Task: estimate the r2SCAN result for Ag2O3 (Fdd2).
Answer: incompressibility 96 GPa

Task: estimate the SevenNet-l3i5+D3(BJ) (machine-learned potential) result for SbScSeSTe (Cm).
Answer: incompressibility 38 GPa